Relaxed structures from a DFT study of these cases:
- an O vacancy with added 2 F near the interface of SiO2 on the polar faces of 4H-SiC
- an O vacancy near the interface of SiO2 on the polar faces of 4H-SiC

They can include metastable forms and reference structures, such as a clean host or a free molecule. Learned potentials proposed many of the starting structures, and made any amorphous part.

A periodic cell (C91F2H8O62Si120, charge -1, net moment 1 μB), relaxed in r2SCAN:
283
Lattice="11.0972 0 0 -0.4268 11.089 0 -0.8096 0.6209 25.9901" pbc="T T T"
C 4.051 4.64 0.523
C 4.922 1.633 0.647
C 10.833 0.13 0.744
C 7.955 1.034 0.725
C 6.134 6.866 0.712
C 3.157 7.63 0.658
C 8.257 9.036 0.716
C 1.89 2.377 0.76
C 9.981 3.063 0.826
C 7.015 3.887 0.777
C 9.147 6.057 0.753
C 0.165 8.305 0.789
C 5.292 9.817 0.79
C 2.304 10.557 0.753
C 1.037 5.349 0.907
Si 3.618 2.897 1.236
Si 2.769 5.866 1.213
Si 6.599 2.167 1.335
Si 0.592 3.604 1.301
Si 5.732 5.125 1.296
Si 7.839 7.324 1.342
Si 4.864 8.093 1.343
Si 1.876 8.824 1.345
Si 7.025 10.343 1.279
Si 1.442 0.666 1.364
Si 8.726 4.31 1.371
Si -0.241 6.584 1.366
Si 9.969 9.52 1.364
Si 4.019 11.044 1.355
Si 9.604 1.382 1.469
C 6.587 2.155 3.236
C 3.617 2.904 3.168
C 0.621 3.624 3.237
C 5.725 5.117 3.203
C 2.77 5.857 3.167
C 7.865 7.326 3.232
C 4.872 8.08 3.229
C 1.892 8.813 3.235
C 7.023 10.318 3.203
C 4.025 11.04 3.241
C 1.46 0.674 3.254
C 9.598 1.396 3.326
C 8.725 4.37 3.257
C -0.244 6.586 3.259
C 9.99 9.534 3.254
Si 3.175 1.184 3.848
Si 5.307 3.39 3.839
Si 2.333 4.132 3.815
Si 7.436 5.6 3.85
Si 4.455 6.35 3.84
Si 1.481 7.075 3.838
Si 6.587 8.581 3.836
Si 6.163 0.436 3.857
Si 0.202 1.912 3.897
Si 8.296 2.639 3.875
Si 10.442 4.852 3.864
Si 9.573 7.814 3.872
Si 3.597 9.313 3.863
Si 0.607 10.037 3.873
Si 8.72 10.767 3.89
C 5.309 3.387 5.748
C 2.34 4.13 5.736
C 7.438 5.603 5.749
C 4.456 6.351 5.744
C 1.484 7.079 5.744
C 6.586 8.571 5.742
C 6.163 0.423 5.757
C 3.179 1.178 5.76
C 0.198 1.907 5.787
C 8.292 2.639 5.768
C 10.44 4.857 5.759
C 9.579 7.815 5.766
C 3.601 9.309 5.764
C 0.615 10.037 5.774
C 8.719 10.762 5.78
Si 1.475 0.677 6.396
Si 9.576 1.404 6.377
Si 6.583 2.144 6.374
Si 3.608 2.898 6.383
Si 0.635 3.636 6.372
Si 8.726 4.367 6.364
Si 5.729 5.116 6.364
Si 2.757 5.85 6.377
Si -0.224 6.583 6.364
Si 7.861 7.333 6.36
Si 4.882 8.074 6.374
Si 1.899 8.803 6.384
Si 10.004 9.538 6.394
Si 7.011 10.285 6.392
Si 4.031 11.032 6.388
C -0.217 6.587 8.248
C 7.86 7.338 8.243
C 1.475 0.676 8.294
C 9.575 1.398 8.259
C 6.579 2.133 8.264
C 3.611 2.891 8.289
C 0.641 3.634 8.26
C 8.73 4.363 8.251
C 5.725 5.116 8.252
C 2.756 5.848 8.283
C 4.884 8.072 8.273
C 1.903 8.803 8.282
C 10.008 9.541 8.285
C 7.012 10.286 8.291
C 4.031 11.027 8.291
Si 6.992 3.863 8.841
Si 9.16 6.119 8.829
Si 7.873 0.924 8.916
Si 4.88 1.658 8.94
Si 1.906 2.407 8.925
Si 10.037 3.112 8.852
Si 4.031 4.614 8.919
Si 1.049 5.352 8.91
Si 6.162 6.837 8.892
Si 3.185 7.572 8.918
Si 0.194 8.306 8.902
Si 8.294 9.052 8.905
Si 5.306 9.791 8.925
Si 2.328 10.529 8.917
Si -0.667 11.272 8.909
C 10.05 3.099 10.718
C 6.984 3.852 10.696
C 9.16 6.123 10.682
C 7.878 0.926 10.833
C 1.906 2.413 10.838
C 4.036 4.613 10.832
C 1.05 5.346 10.826
C 6.164 6.834 10.793
C 3.191 7.573 10.829
C 0.192 8.299 10.799
C 8.294 9.049 10.804
C 5.308 9.79 10.834
C 2.325 10.528 10.811
C -0.669 11.278 10.807
C 4.879 1.655 10.875
Si 8.731 4.358 11.112
Si 1.47 0.679 11.42
Si 5.77 5.096 11.396
Si -0.259 6.565 11.404
Si 7.88 7.303 11.396
Si 1.895 8.803 11.428
Si 10.012 9.547 11.405
Si 7.02 10.283 11.447
Si 9.586 1.429 11.461
Si 6.605 2.167 11.458
Si 3.599 2.903 11.507
Si 0.602 3.625 11.463
Si 2.763 5.848 11.46
Si 4.899 8.065 11.47
Si 4.019 11.003 11.487
C 8.739 4.34 12.838
C 1.476 0.678 13.281
C 5.815 5.081 13.278
C -0.286 6.535 13.309
C 7.9 7.272 13.295
C 1.878 8.799 13.307
C 10.015 9.56 13.278
C 7.021 10.28 13.338
C 9.584 1.454 13.447
C 6.619 2.177 13.395
C 0.565 3.626 13.423
C 2.784 5.862 13.368
C 4.918 8.058 13.417
C 4.018 10.983 13.412
C 3.582 2.919 13.476
Si 7.635 5.44 13.811
Si 8.355 2.881 13.897
Si 10.195 4.795 13.865
Si 4.555 6.302 13.931
Si 1.42 7.074 13.908
Si 9.595 7.816 13.859
Si 0.616 10.046 13.901
Si 8.728 10.778 13.945
Si 6.169 0.426 13.972
Si 3.16 1.146 13.984
Si 0.227 1.874 14.011
Si 5.348 3.413 13.973
Si 2.25 4.197 14.048
Si 6.662 8.528 13.976
Si 3.557 9.22 14.047
C 8.718 4.409 15.164
H 1.257 7.147 15.354
O 9.539 7.945 15.491
O 6.062 0.415 15.588
O 2.952 1.016 15.618
O 5.516 3.626 15.605
O 4.803 6.171 15.561
O 6.989 8.562 15.61
O 0.665 10.206 15.55
O 8.733 10.516 15.579
O 0.434 1.656 15.675
O 2.006 4.482 15.665
O 3.334 8.956 15.67
Si 8.487 9.004 16.148
H 8.697 4.449 16.25
Si 1.526 0.532 16.253
Si 5.201 4.921 16.528
H 10.407 1.741 17.098
Si 2.415 5.142 17.096
O 2.454 6.757 17.088
Si 3.086 8.253 17.129
Si 6.232 0.724 17.15
O 7.451 1.769 17.312
O 3.895 4.583 17.415
O 6.298 5.289 17.649
O 4.889 1.419 17.746
O 8.764 8.943 17.714
O 4.544 8.181 17.81
O 10.012 1.476 17.94
O 6.102 10.383 17.866
O 1.201 11.472 17.857
O 2.09 9.094 18.09
O 1.512 4.591 18.312
Si 8.612 2.109 18.389
O 8.746 3.731 18.519
O 8.963 6.451 18.677
Si 5.596 9.057 18.657
Si 8.403 7.955 18.942
O 6.789 8.039 19.045
Si 1.482 10.304 18.985
Si 4.579 2.202 19.137
Si 5.913 5.025 19.247
O 3.023 2.608 19.251
O 5.527 3.465 19.37
Si 8.731 5.046 19.473
Si 1.912 3.709 19.63
H 4.86 5.91 19.731
O 0.105 9.959 19.75
O 8.163 1.377 19.761
O 4.889 9.56 20.005
O 0.557 2.969 20.113
O 7.259 5.202 20.123
O 2.538 10.669 20.178
O 4.991 1.167 20.296
O 9.061 8.538 20.278
O 9.841 4.846 20.622
Si 4.087 10.771 20.696
O 2.463 4.672 20.84
Si 10.092 9.621 20.887
Si -0.471 3.557 21.236
Si 8.681 1.125 21.274
O 9.252 10.932 21.333
O 9.554 2.441 21.641
O 1.012 6.66 21.784
O 7.359 0.92 22.195
Si 1.663 5.22 22.161
O -0.325 8.911 22.175
O 4.533 10.692 22.248
O 0.486 4.122 22.413
F 7.549 6.452 22.815
Si 0.122 7.507 22.847
Si 5.638 11.568 23.087
O 9.992 6.57 23.302
O 2.518 5.504 23.505
O 5.234 1.637 23.806
Si 8.602 5.973 23.888
O 8.238 4.394 24.037
O 1.073 7.795 24.139
O 9.664 1.972 24.197
O 4.047 3.699 24.239
O 2.648 1.522 24.35
O 5.055 5.992 24.332
O 3.863 8.149 24.281
O 6.579 8.318 24.305
O 2.278 10.047 24.312
O 8.691 10.336 24.338
O 6.147 10.717 24.343
O -0.038 11.255 24.334
Si 3.654 5.18 24.625
Si 4.07 2.2 24.753
F -0.609 4.162 24.758
Si 5.265 7.523 24.838
Si 2.371 8.512 24.796
Si 7.278 9.705 24.862
Si 1.462 11.296 24.897
Si 9.574 11.641 24.86
Si 9.018 3.281 24.982
O 8.42 6.754 25.297
O 7.542 2.085 25.375
H 1.022 2.997 25.656
H 6.259 4.469 25.674
H -0.658 8.904 25.683
H 4.452 10.442 25.687

A periodic cell (C91F2H8O62Si120, charge -2), relaxed in r2SCAN:
283
Lattice="11.0972 0 0 -0.4268 11.089 0 -0.8096 0.6209 25.9901" pbc="T T T"
C 4.048 4.641 0.529
C 10.832 0.122 0.736
C 7.947 1.05 0.742
C 4.927 1.634 0.654
C 6.134 6.866 0.722
C 3.152 7.629 0.663
C 8.254 9.03 0.726
C 1.891 2.386 0.769
C 9.989 3.062 0.795
C 7.008 3.893 0.798
C 1.027 5.348 0.754
C 9.151 6.056 0.762
C 0.168 8.297 0.799
C 5.291 9.815 0.791
C 2.299 10.563 0.757
Si 3.613 2.905 1.236
Si 2.684 5.842 1.179
Si 0.609 3.675 1.26
Si 5.719 5.128 1.305
Si -0.182 6.525 1.326
Si 4.853 8.087 1.345
Si 1.872 8.82 1.345
Si 7.024 10.345 1.274
Si 1.438 0.68 1.36
Si 6.595 2.175 1.357
Si 8.733 4.306 1.361
Si 7.846 7.315 1.352
Si 9.975 9.507 1.366
Si 4.017 11.046 1.353
Si 9.616 1.394 1.463
C 3.615 2.907 3.174
C 0.615 3.62 3.236
C 5.722 5.121 3.215
C 2.776 5.861 3.171
C 7.863 7.327 3.242
C 4.871 8.082 3.235
C 1.891 8.813 3.24
C 7.021 10.321 3.204
C 4.022 11.041 3.244
C 1.456 0.675 3.256
C 9.596 1.397 3.325
C 6.58 2.16 3.256
C 8.726 4.368 3.258
C -0.251 6.587 3.255
C 9.989 9.534 3.259
Si 3.17 1.189 3.843
Si 5.3 3.397 3.845
Si 2.323 4.142 3.802
Si 7.436 5.598 3.847
Si 4.443 6.349 3.839
Si 1.477 7.065 3.825
Si 6.584 8.581 3.833
Si 6.16 0.438 3.857
Si 0.203 1.924 3.89
Si 8.297 2.643 3.873
Si 10.448 4.855 3.852
Si 9.58 7.805 3.866
Si 3.593 9.312 3.86
Si 0.606 10.037 3.868
Si 8.72 10.768 3.884
C 2.338 4.131 5.739
C 1.482 7.08 5.747
C 6.585 8.573 5.745
C 6.161 0.424 5.762
C 3.176 1.179 5.762
C 0.195 1.905 5.791
C 8.292 2.639 5.772
C 5.306 3.39 5.758
C 10.438 4.858 5.762
C 7.438 5.603 5.754
C 4.457 6.354 5.753
C 9.577 7.817 5.771
C 3.6 9.31 5.767
C 0.613 10.038 5.777
C 8.717 10.764 5.781
Si 1.472 0.678 6.391
Si 9.577 1.404 6.373
Si 6.581 2.147 6.371
Si 3.604 2.902 6.379
Si 0.633 3.637 6.365
Si 8.728 4.369 6.36
Si 5.728 5.12 6.363
Si 2.756 5.851 6.37
Si -0.225 6.584 6.356
Si 7.861 7.335 6.356
Si 4.881 8.075 6.372
Si 1.897 8.802 6.379
Si 10.002 9.539 6.389
Si 7.01 10.286 6.389
Si 4.028 11.033 6.384
C 7.859 7.339 8.246
C 1.475 0.677 8.297
C 9.574 1.399 8.262
C 6.579 2.134 8.267
C 3.609 2.892 8.293
C 0.639 3.635 8.262
C 8.728 4.364 8.255
C 5.725 5.118 8.258
C 2.755 5.85 8.286
C -0.218 6.588 8.25
C 4.883 8.074 8.278
C 1.902 8.804 8.285
C 10.007 9.543 8.288
C 7.011 10.287 8.294
C 4.029 11.028 8.294
Si 10.037 3.114 8.849
Si 6.992 3.865 8.839
Si 9.159 6.12 8.826
Si 7.872 0.925 8.914
Si 4.879 1.659 8.937
Si 1.905 2.408 8.922
Si 4.029 4.615 8.916
Si 1.048 5.353 8.906
Si 6.161 6.839 8.89
Si 3.184 7.573 8.915
Si 0.193 8.307 8.899
Si 8.293 9.053 8.902
Si 5.305 9.793 8.923
Si 2.326 10.53 8.915
Si -0.668 11.273 8.906
C 10.049 3.1 10.72
C 6.984 3.853 10.698
C 9.159 6.124 10.684
C 7.877 0.927 10.835
C 1.905 2.413 10.84
C 4.035 4.613 10.834
C 1.049 5.347 10.828
C 6.163 6.836 10.796
C 3.19 7.574 10.831
C 0.191 8.301 10.8
C 8.294 9.05 10.807
C 5.307 9.791 10.837
C 2.324 10.529 10.814
C -0.669 11.279 10.809
C 4.879 1.655 10.877
Si 8.731 4.359 11.11
Si 1.47 0.68 11.419
Si 5.769 5.097 11.394
Si -0.26 6.566 11.401
Si 7.88 7.304 11.394
Si 1.894 8.805 11.426
Si 10.012 9.548 11.403
Si 7.019 10.284 11.446
Si 9.587 1.43 11.458
Si 6.605 2.168 11.456
Si 3.599 2.904 11.505
Si 0.602 3.626 11.461
Si 2.762 5.849 11.458
Si 4.898 8.067 11.469
Si 4.019 11.004 11.486
C 8.739 4.341 12.838
C 1.476 0.678 13.283
C 5.814 5.082 13.28
C -0.286 6.536 13.309
C 7.899 7.273 13.296
C 1.877 8.8 13.308
C 10.015 9.561 13.278
C 7.021 10.281 13.34
C 9.585 1.455 13.449
C 6.62 2.178 13.396
C 0.565 3.627 13.425
C 2.784 5.863 13.37
C 4.917 8.06 13.42
C 4.018 10.984 13.416
C 3.582 2.919 13.478
Si 7.635 5.441 13.81
Si 8.355 2.882 13.896
Si 10.195 4.796 13.864
Si 4.556 6.302 13.932
Si 1.419 7.075 13.907
Si 9.595 7.817 13.858
Si 0.616 10.046 13.902
Si 8.728 10.779 13.944
Si 6.17 0.428 13.974
Si 3.16 1.146 13.986
Si 0.228 1.874 14.012
Si 5.348 3.414 13.972
Si 2.25 4.197 14.047
Si 6.662 8.529 13.975
Si 3.556 9.221 14.047
C 8.718 4.411 15.164
H 1.256 7.148 15.353
O 9.539 7.946 15.491
O 6.068 0.423 15.591
O 2.953 1.014 15.622
O 5.515 3.625 15.606
O 4.806 6.171 15.562
O 6.989 8.563 15.611
O 0.664 10.206 15.553
O 8.733 10.518 15.579
O 0.439 1.656 15.676
O 2.01 4.481 15.664
O 3.328 8.96 15.671
Si 8.488 9.006 16.146
H 8.697 4.45 16.25
Si 1.528 0.53 16.258
Si 5.204 4.921 16.529
H 10.412 1.756 17.082
Si 2.417 5.143 17.094
O 2.455 6.758 17.086
Si 3.084 8.255 17.13
Si 6.241 0.728 17.154
O 7.459 1.771 17.322
O 3.897 4.586 17.417
O 6.301 5.283 17.65
O 8.765 8.947 17.711
O 4.897 1.419 17.753
O 4.545 8.183 17.801
O 10.024 1.488 17.927
O 6.109 10.383 17.864
O 1.206 11.465 17.862
O 2.09 9.089 18.098
O 1.513 4.591 18.307
Si 8.627 2.116 18.393
O 8.756 3.74 18.515
O 8.969 6.46 18.679
Si 5.596 9.056 18.651
Si 8.403 7.962 18.941
O 6.787 8.034 19.032
Si 1.483 10.3 18.998
Si 4.582 2.198 19.146
O 3.027 2.611 19.247
Si 5.921 5.02 19.25
O 5.533 3.46 19.377
Si 8.743 5.052 19.475
Si 1.919 3.716 19.63
H 4.868 5.906 19.731
O 8.194 1.384 19.765
O 0.105 9.958 19.759
O 4.886 9.557 19.994
O 0.564 2.975 20.108
O 7.268 5.201 20.12
O 2.542 10.659 20.189
O 4.984 1.161 20.305
O 9.044 8.561 20.274
O 9.856 4.856 20.616
Si 4.094 10.761 20.711
O 2.478 4.689 20.824
Si 10.088 9.624 20.902
Si -0.455 3.57 21.24
Si 8.694 1.14 21.292
O 9.263 10.943 21.348
O 9.569 2.459 21.645
O 1.012 6.663 21.779
O 7.345 0.934 22.164
Si 1.686 5.234 22.158
O -0.345 8.89 22.176
O 4.566 10.663 22.25
O 0.517 4.13 22.397
F 7.583 6.46 22.807
Si 0.125 7.496 22.863
Si 5.657 11.563 23.095
O 10.015 6.542 23.334
O 2.546 5.507 23.492
O 5.211 1.608 23.793
Si 8.606 5.966 23.907
O 8.249 4.388 24.029
O 9.407 1.792 24.148
O 1.096 7.823 24.111
O 4.069 3.7 24.238
O 5.053 5.995 24.337
O 3.863 8.161 24.29
O 6.552 8.325 24.292
O 2.28 10.065 24.319
O 6.228 10.749 24.344
O -0.033 11.305 24.315
O 2.65 1.539 24.358
O 8.752 10.204 24.358
F -0.611 3.826 24.631
Si 3.656 5.176 24.641
Si 4.078 2.204 24.763
Si 2.372 8.526 24.81
Si 5.256 7.521 24.852
Si 7.298 9.669 24.872
Si 1.462 11.313 24.904
Si 9.559 11.575 24.851
Si 8.954 3.2 24.954
O 8.346 6.748 25.298
O 7.4 2.196 25.395
H 1.027 3.009 25.665
H 6.242 4.464 25.695
H -0.648 8.895 25.694
H 4.447 10.439 25.687

A periodic cell (C91F2H8O62Si120, charge -2), relaxed in r2SCAN:
283
Lattice="11.0972 0 0 -0.4268 11.089 0 -0.8096 0.6209 25.9901" pbc="T T T"
Si 0.639 3.718 0.444
C 4.056 4.657 0.53
C 9.959 3.078 0.649
C 4.94 1.642 0.652
C 1.931 2.369 0.666
C 1.046 5.416 0.736
C 6.145 6.882 0.722
C 3.164 7.65 0.666
C 8.263 9.056 0.728
C 10.842 0.149 0.756
C 7.938 1.051 0.78
C 7.019 3.908 0.808
C 9.16 6.064 0.762
C 0.171 8.322 0.802
C 5.295 9.83 0.801
C 2.302 10.585 0.759
Si 3.614 2.922 1.24
Si 2.697 5.861 1.196
Si 5.724 5.145 1.316
Si -0.177 6.543 1.336
Si 7.019 10.344 1.303
Si 1.448 0.716 1.379
Si 6.586 2.194 1.381
Si 8.752 4.326 1.373
Si 7.855 7.33 1.352
Si 4.86 8.101 1.354
Si 1.879 8.838 1.35
Si 9.985 9.529 1.379
Si 4.02 11.06 1.364
Si 9.65 1.433 1.466
C 3.616 2.917 3.167
C 5.727 5.132 3.218
C 2.777 5.87 3.169
C 7.873 7.336 3.238
C 4.877 8.091 3.239
C 1.895 8.825 3.241
C 7.026 10.329 3.215
C 4.026 11.053 3.249
C 1.46 0.693 3.261
C 9.6 1.421 3.313
C 6.583 2.172 3.264
C 0.619 3.625 3.349
C 8.739 4.369 3.254
C -0.246 6.595 3.252
C 9.994 9.548 3.263
Si 3.171 1.204 3.85
Si 5.295 3.408 3.849
Si 2.291 4.14 3.792
Si 10.481 4.84 3.849
Si 7.447 5.602 3.846
Si 4.442 6.357 3.844
Si 1.48 7.072 3.828
Si 6.59 8.585 3.841
Si 6.161 0.448 3.867
Si 0.217 1.968 3.896
Si 8.304 2.656 3.882
Si 9.59 7.813 3.87
Si 3.596 9.321 3.866
Si 0.614 10.053 3.872
Si 8.729 10.786 3.885
C 1.485 7.084 5.748
C 6.589 8.58 5.748
C 6.163 0.431 5.766
C 3.178 1.189 5.767
C 0.191 1.891 5.807
C 8.298 2.647 5.776
C 5.311 3.396 5.758
C 2.359 4.143 5.751
C 10.428 4.879 5.774
C 7.441 5.61 5.751
C 4.461 6.363 5.755
C 9.58 7.827 5.771
C 3.603 9.317 5.77
C 0.619 10.042 5.779
C 8.72 10.774 5.779
Si 0.636 3.643 6.336
Si 1.47 0.683 6.399
Si 9.584 1.41 6.383
Si 6.587 2.155 6.374
Si 3.606 2.914 6.385
Si 8.735 4.38 6.366
Si 5.731 5.127 6.362
Si 2.76 5.852 6.375
Si -0.225 6.589 6.361
Si 7.867 7.34 6.357
Si 4.883 8.081 6.374
Si 1.899 8.805 6.38
Si 10.006 9.547 6.388
Si 7.015 10.293 6.39
Si 4.028 11.042 6.388
C 7.861 7.342 8.246
C 1.479 0.68 8.304
C 9.572 1.402 8.27
C 6.58 2.138 8.27
C 3.613 2.894 8.299
C 0.641 3.639 8.254
C 8.728 4.367 8.261
C 5.727 5.122 8.258
C 2.757 5.856 8.291
C -0.215 6.596 8.256
C 4.885 8.078 8.28
C 1.905 8.809 8.287
C 10.009 9.548 8.288
C 7.014 10.292 8.295
C 4.032 11.032 8.297
Si 10.041 3.119 8.847
Si 6.993 3.868 8.842
Si 9.163 6.122 8.828
Si 7.874 0.929 8.917
Si 4.88 1.663 8.939
Si 1.905 2.414 8.919
Si 4.03 4.619 8.916
Si 1.05 5.354 8.903
Si 6.163 6.842 8.89
Si 3.185 7.577 8.917
Si 0.196 8.311 8.9
Si 8.296 9.056 8.902
Si 5.308 9.796 8.923
Si 2.328 10.534 8.917
Si -0.665 11.278 8.908
C 10.05 3.101 10.721
C 6.983 3.853 10.702
C 9.16 6.125 10.686
C 7.877 0.928 10.839
C 1.905 2.415 10.841
C 4.036 4.615 10.836
C 1.05 5.348 10.828
C 6.164 6.836 10.797
C 3.191 7.576 10.833
C 0.192 8.303 10.802
C 8.295 9.051 10.807
C 5.309 9.792 10.838
C 2.325 10.53 10.816
C -0.669 11.28 10.812
C 4.88 1.656 10.88
Si 8.732 4.359 11.11
Si 1.471 0.681 11.418
Si 5.769 5.097 11.395
Si -0.258 6.566 11.399
Si 7.881 7.304 11.393
Si 1.895 8.805 11.426
Si 10.012 9.549 11.403
Si 7.021 10.284 11.446
Si 9.587 1.431 11.458
Si 6.605 2.168 11.457
Si 3.599 2.904 11.503
Si 0.602 3.627 11.459
Si 2.762 5.85 11.457
Si 4.9 8.067 11.468
Si 4.019 11.004 11.484
C 8.738 4.339 12.838
C 1.475 0.677 13.284
C 5.814 5.08 13.283
C -0.286 6.535 13.309
C 7.9 7.272 13.296
C 1.877 8.798 13.308
C 10.014 9.56 13.28
C 7.022 10.278 13.341
C 6.619 2.175 13.4
C 0.564 3.626 13.425
C 2.782 5.861 13.371
C 4.918 8.057 13.42
C 4.016 10.982 13.413
C 9.584 1.453 13.453
C 3.581 2.918 13.477
Si 7.635 5.439 13.81
Si 8.355 2.88 13.897
Si 10.195 4.795 13.863
Si 4.553 6.299 13.931
Si 1.418 7.073 13.905
Si 9.596 7.815 13.856
Si 0.615 10.044 13.899
Si 8.728 10.776 13.947
Si 6.168 0.423 13.969
Si 3.16 1.145 13.983
Si 0.226 1.873 14.011
Si 5.346 3.411 13.971
Si 2.249 4.194 14.044
Si 6.661 8.526 13.974
Si 3.556 9.218 14.043
C 8.718 4.41 15.165
H 1.254 7.146 15.352
O 9.541 7.94 15.491
O 6.053 0.4 15.587
O 2.953 1.013 15.621
O 5.51 3.618 15.608
O 4.796 6.164 15.565
O 6.988 8.555 15.612
O 0.665 10.201 15.551
O 8.732 10.51 15.584
O 0.435 1.651 15.678
O 2.005 4.472 15.664
O 3.329 8.949 15.668
Si 8.487 8.996 16.146
Si 1.527 0.526 16.251
H 8.698 4.451 16.25
Si 5.194 4.913 16.527
Si 6.228 0.704 17.146
H 10.402 1.719 17.076
Si 2.409 5.13 17.094
O 2.445 6.744 17.089
Si 3.084 8.237 17.119
O 7.444 1.75 17.306
O 3.89 4.575 17.419
O 6.289 5.271 17.654
O 8.762 8.922 17.714
O 4.887 1.391 17.753
O 4.547 8.155 17.79
O 10.009 1.46 17.922
O 6.106 10.362 17.86
O 1.2 11.456 17.856
O 2.096 9.078 18.088
O 1.505 4.574 18.308
Si 8.61 2.088 18.377
O 8.735 3.71 18.512
Si 5.592 9.033 18.64
O 8.953 6.421 18.672
Si 8.398 7.928 18.935
O 6.785 8.018 19.039
Si 1.475 10.284 18.979
Si 4.567 2.175 19.141
O 3.011 2.582 19.237
Si 5.899 5 19.249
O 5.514 3.439 19.375
Si 8.718 5.019 19.473
Si 1.901 3.685 19.622
O 8.168 1.354 19.749
H 4.848 5.886 19.737
O 0.093 9.93 19.731
O 4.867 9.535 19.976
O 0.541 2.943 20.091
O 7.247 5.176 20.122
O 2.522 10.642 20.183
O 4.969 1.139 20.304
O 9.06 8.498 20.273
O 9.82 4.806 20.624
Si 4.074 10.736 20.692
O 2.457 4.636 20.835
Si 10.091 9.583 20.879
Si -0.478 3.52 21.229
Si 8.679 1.087 21.262
O 9.238 10.887 21.317
O 9.566 2.388 21.646
O 1.004 6.614 21.779
O 7.348 0.896 22.173
Si 1.664 5.18 22.167
O -0.314 8.882 22.16
O 4.548 10.624 22.232
O 0.485 4.079 22.394
F 7.571 6.408 22.807
Si 0.151 7.49 22.854
Si 5.625 11.533 23.068
O 10.009 6.576 23.331
O 2.535 5.45 23.495
O 5.194 1.613 23.726
O 8.373 4.335 23.929
Si 8.627 5.951 23.887
O 1.137 7.807 24.088
O 9.511 1.968 24.248
O 2.676 1.543 24.342
O 4.136 3.716 24.262
O 5.045 6.028 24.325
O 3.891 8.212 24.296
O 6.597 8.336 24.307
O 2.25 10.071 24.312
O 6.171 10.741 24.343
O -0.031 11.375 24.312
O 8.712 10.346 24.354
Si 3.665 5.183 24.646
Si 4.104 2.208 24.754
F -0.177 4.261 24.783
Si 2.386 8.538 24.814
Si 5.274 7.547 24.855
Si 7.292 9.717 24.879
Si 1.468 11.334 24.908
Si 9.582 11.657 24.887
Si 8.584 3.104 24.975
O 8.312 6.647 25.297
O 7.251 2.142 25.355
H 1.297 2.756 25.597
H 6.215 4.502 25.704
H -0.644 8.915 25.695
H 4.454 10.452 25.698
